1. GaBAl6N8 (space group F-43m): PBE+D3(BJ) (remark: doubtful: it includes the strain energy of another functional's geometry) E_mix (ref. GaAl3N4 and BAl3N4, both P-43m) 41.34 meV per atom